Calculated properties

harmonic transition-state theory on RPBE//rev-vdW-DF2 run on the reaction N2H4* → NH2NH* + H* on Ir(111) precovered with 2.5 Me-amd per nm², 1.61 nm² cell, Me-amd: N,N'-dimethylacetamidinate (remark: any barrier to entering the layer is left out) finished: log10 of the reactive sticking coefficient at 300 °C, neglecting site blocking by the layer = -8.3
harmonic transition-state theory on RPBE//rev-vdW-DF2 run on reaction (CH3)2NNH2* → N(CH3)2* + NH2* on Ru(0001) precovered with 1.3 cod per nm², 1.59 nm² cell, cod: 1,5-cyclooctadiene (remark: any barrier to entering the layer is left out; may be too fast, as any rise to the separated fragments isn't counted) finished: log10 of the reactive sticking coefficient at 300 °C, neglecting site blocking by the layer = -6.7
harmonic transition-state theory on optB88-vdW//rev-vdW-DF2 run on the reaction O2* → 2 O* on Rh(111) precovered with 2.5 Me-amd per nm², 1.57 nm² cell, Me-amd: N,N'-dimethylacetamidinate (remark: the same calculation in rev-vdW-DF2 missed its lab check on clean surfaces' barriers; any barrier to entering the layer is left out) finished: log10 of the reactive sticking coefficient at 300 °C, neglecting site blocking by the layer = 0.0
harmonic transition-state theory on optB88-vdW//rev-vdW-DF2 run on reaction Si3H8* → SiH3SiH2SiH2* + H* on Si-terminated PtSi(011) (axes b < a < c) precovered with 3.8 CH3 per nm², supercell area of 1.58 nm² (remark: the same calculation in rev-vdW-DF2 missed its lab check on clean surfaces' barriers; any barrier to entering the layer is left out) finished: log10 of the reactive sticking coefficient at 300 °C, neglecting site blocking by the layer = -3.3
harmonic transition-state theory on optB88-vdW//rev-vdW-DF2 run on the reaction MoF6* → MoF5* + F* on Si-terminated tetragonal MoSi2(112) precovered with 7.3 H per nm², 1.24 nm² cell (remark: the same calculation in rev-vdW-DF2 missed its lab check on clean surfaces' barriers; the surface itself rearranges; the layer rearranges into a higher form than its reference, and a lower one may exist; any barrier to entering the layer is left out; the saddle is mainly another motion than the bond's breaking; may be too fast, as any rise to the separated fragments isn't counted) finished: log10 of the reactive sticking coefficient at 300 °C, neglecting site blocking by the layer = 0.0
harmonic transition-state theory on r2SCAN+rVV10//rev-vdW-DF2 run on reaction Cu(hfac)(cod)* → Cu(cyclo[CH2CH2CHCHCH2CHCHCH])(hfac)* + H* on Al-terminated θ-CuAl2(001) precovered with 13.7 H per nm², 1.83 nm² cell, cod: 1,5-cyclooctadiene, hfac: hexafluoroacetylacetonate (remark: the same calculation in rev-vdW-DF2 missed its lab check on clean surfaces' barriers; the surface itself rearranges; the layer rearranges into a higher form than its reference, and a lower one may exist; may include a further rebuilding of the surface; any barrier to entering the layer is left out; may be too fast, as any rise to the separated fragments isn't counted) finished: log10 of the reactive sticking coefficient at 300 °C, neglecting site blocking by the layer = 0.0
harmonic transition-state theory on r2SCAN+rVV10//rev-vdW-DF2 run on dissociation of adsorbed Al(CH3)2Cl into adsorbed Al(CH3)Cl and CH3 on the Al/Ni-terminated NiAl(110) surface bearing 7.5 Cl atoms per nm², supercell area of 0.94 nm² (remark: the same calculation in rev-vdW-DF2 missed its lab check on clean surfaces' barriers; only an estimate, as no saddle converged; may be too fast, as any rise to the separated fragments isn't counted) finished: log10 of the reactive sticking coefficient at 300 °C, neglecting site blocking by the layer = -9.9
harmonic transition-state theory on r2SCAN+rVV10//rev-vdW-DF2 run on Ti(CH3)Cl3* → Ti(CH2)Cl3* + H* on Si-terminated C54-TiSi2(111) with preadsorbed CH3 at 8.8 nm⁻², supercell area of 1.36 nm² (remark: the same calculation in rev-vdW-DF2 missed its lab check on clean surfaces' barriers; the surface itself rearranges; the layer rearranges into a higher form than its reference, and a lower one may exist; may include a further rebuilding of the surface; may be too fast, as any rise to the separated fragments isn't counted) finished: log10 of the reactive sticking coefficient at 300 °C, neglecting site blocking by the layer = -19.3
harmonic transition-state theory on r2SCAN+rVV10//rev-vdW-DF2 run on elementary step TiBr4* → TiBr3* + Br* on Al3Ti(110) (Al termination) with CH3CH(CH2)CH3 pre-adsorbed at 3.6 per nm², supercell area of 1.4 nm² (remark: the same calculation in rev-vdW-DF2 missed its lab check on clean surfaces' barriers; the layer rearranges into a higher form than its reference, and a lower one may exist; may be too fast, as any rise to the separated fragments isn't counted) finished: log10 of the reactive sticking coefficient at 300 °C, neglecting site blocking by the layer = -5.7
harmonic transition-state theory on r2SCAN+rVV10//rev-vdW-DF2 run on splitting of SiH3N(CH3)2* into N(CH3)2* and SiH3* on the silicon-terminated (10-12) face of NbSi2 already carrying 16.9 adsorbed niobium atoms per square nanometer, supercell area of 1.53 nm² (remark: the same calculation in rev-vdW-DF2 missed its lab check on clean surfaces' barriers; the surface itself rearranges; counts from the reactant's rearranged layer; the layer is metastable; only an estimate, as no saddle converged; may be too fast, as any rise to the separated fragments isn't counted) finished: reactive sticking coefficient at 300 °C (log10) = 0.0
harmonic transition-state theory on optB88-vdW//rev-vdW-DF2 run on the reaction Al(CH3)2Cl* → Al(CH3)Cl* + CH3* on Al/Ir-terminated IrAl(110) precovered with 3.9 Al per nm², 1.02 nm² cell (remark: the same calculation in rev-vdW-DF2 missed its lab check on clean surfaces' barriers; the saddle is mainly another motion than the bond's breaking; may be too fast, as any rise to the separated fragments isn't counted; further bonds break past the saddle) finished: reactive sticking coefficient at 300 °C (log10) = 0.0
harmonic transition-state theory on RPBE//rev-vdW-DF2 run on reaction MoCp(CO)2(NO)* → Mo(CO)2(NO)* + (Cp)* on Mo(110) precovered with 6.8 O per nm², supercell area of 1.75 nm² (remark: DFT didn't follow the whole path; the saddle is mainly another motion than the bond's breaking; may be too fast, as any rise to the separated fragments isn't counted) finished: log10 of the reactive sticking coefficient at 300 °C, neglecting site blocking by the layer = -16.2
harmonic transition-state theory on RPBE//rev-vdW-DF2 run on elementary step Si2H6* → SiH3SiH2* + H* on TaSi2(10-12) (Si termination) with CH3 pre-adsorbed at 7.9 per nm², supercell area of 1.53 nm² (remark: the layer has a lower arrangement that the search missed; the layer rearranges into a higher form than its reference, and a lower one may exist; the barrier may be too low, as DFT didn't follow the whole path; any barrier to entering the layer is left out) finished: log10 of the reactive sticking coefficient at 300 °C, neglecting site blocking by the layer = -16.2
harmonic transition-state theory on optB88-vdW//rev-vdW-DF2 run on the reaction Si3H8* → SiH3SiHSiH3* + H* on Ni-terminated δ-Ni2Si(100) (axes b < a < c) precovered with 2.9 CH2CHCH2 per nm², 1.05 nm² cell (remark: the same calculation in rev-vdW-DF2 missed its lab check on clean surfaces' barriers; the layer rearranges into a higher form than its reference, and a lower one may exist) finished: log10 of the reactive sticking coefficient at 300 °C, neglecting site blocking by the layer = 0.0
harmonic transition-state theory on RPBE//rev-vdW-DF2 run on the reaction SiH2Cl2* → SiH2Cl* + Cl* on Si-terminated NiSi2(111) precovered with 15.6 Si per nm², 1.15 nm² cell finished: reactive sticking coefficient at 300 °C (log10) = -13.0
harmonic transition-state theory on optB88-vdW//rev-vdW-DF2 run on reaction NiCp(NO)* → Ni(cyclo[CCHCHCHCH])(NO)* + H* on Ni/Si-terminated NiSi(111) precovered with 5.2 CH3 per nm², supercell area of 1.16 nm² (remark: the same calculation in rev-vdW-DF2 missed its lab check on clean surfaces' barriers; the barrier may be too high, as the path starts above the reactants' lowest state; the layer rearranges into a higher form than its reference, and a lower one may exist; may be too fast, as any rise to the separated fragments isn't counted) finished: log10 of the reactive sticking coefficient at 300 °C, neglecting site blocking by the layer = -12.9
harmonic transition-state theory on RPBE//rev-vdW-DF2 run on elementary step SiCl2* → SiCl* + Cl* on the Si termination of Mo3Si(110) at 11.8 nm⁻² O precoverage, supercell area of 1.35 nm² (remark: the layer has a lower arrangement that the search missed; the saddle has no imaginary mode on a rigid slab; the surface itself rearranges; the layer rearranges into a higher form than its reference, and a lower one may exist; any barrier to entering the layer is left out) finished: log10 of the reactive sticking coefficient at 300 °C, neglecting site blocking by the layer = -1.8
harmonic transition-state theory on r2SCAN+rVV10//rev-vdW-DF2 run on SiH3Cl* → SiH3* + Cl* on Co/Si-terminated CoSi(100) with 8.5 Cl/nm² preadsorbed, supercell area of 1.17 nm² (remark: the same calculation in rev-vdW-DF2 missed its lab check on clean surfaces' barriers; the saddle has no imaginary mode on a rigid slab; the layer rearranges into a higher form than its reference, and a lower one may exist; the slab's lower magnetic state isn't used) finished: log10 of the reactive sticking coefficient at 300 °C, neglecting site blocking by the layer = -32.3
harmonic transition-state theory on r2SCAN+rVV10//rev-vdW-DF2 run on reaction AlH(CH3)2* → AlH(CH3)* + CH3* on Al-terminated γ-TiAl(110) precovered with 8.8 Cl per nm², supercell area of 1.37 nm² (remark: the same calculation in rev-vdW-DF2 missed its lab check on clean surfaces' barriers; the layer has a lower arrangement that the search missed; the surface itself rearranges; counts from the reactant's rearranged layer; the top may be too high, as its layer is in a higher form than the reactant's; the search may have missed a lower arrangement of the layer; may include a further rebuilding of the surface; the layer is metastable; the slab's lower magnetic state isn't used) finished: log10 of the reactive sticking coefficient at 300 °C, neglecting site blocking by the layer = 0.0
harmonic transition-state theory on rev-vdW-DF2 run on the reaction AlCl3* → AlCl2* + Cl* on Al-terminated RuAl(100) precovered with 13.0 F per nm², 1.07 nm² cell (remark: this method missed its lab check on clean surfaces' barriers; the barrier may be too high, as the path starts above the reactants' lowest state; the saddle has no imaginary mode on a rigid slab; the surface itself rearranges; the layer rearranges into a higher form than its reference, and a lower one may exist; any barrier to entering the layer is left out; may be too fast, as any rise to the separated fragments isn't counted) finished: log10 of the reactive sticking coefficient at 300 °C, neglecting site blocking by the layer = 0.0
harmonic transition-state theory on optB88-vdW//rev-vdW-DF2 run on the reaction SiH2I2* → SiH2I* + I* on Si-terminated tetragonal WSi2(112) precovered with 8.0 Cl per nm², 1.24 nm² cell (remark: the same calculation in rev-vdW-DF2 missed its lab check on clean surfaces' barriers; the layer has a lower arrangement that the search missed; the surface itself rearranges; counts from the reactant's rearranged layer; the top may be too high, as its layer is in a higher form than the reactant's; may include a further rebuilding of the surface; no saddle, and the path may rise further) finished: log10 of the reactive sticking coefficient at 300 °C, neglecting site blocking by the layer = -23.0